Computed values

| compound | space group | case | functional | volume [Å³/atom] |
|---|---|---|---|---|
| LuIn2Si | P4/mmm | - | PET-MAD-S 1.6 (machine-learned potential) | 21 |
| CrAl5 | P6322 | -1.5% biaxial strain in the (0001) plane | PBE | 14 |
| Zr2Ti2NbN5 | Immm | -1.5% biaxial strain in the (100) plane | r2SCAN | 11 |
| GaAlBAs3 | Cm | - | rev-vdW-DF2 | 21 |